compound & space group & method & ΔE$_f$ [eV/atom] \\
\hline
Tl2Sn2S5 & C2/c & r2SCAN+rVV10 & -0.51 \\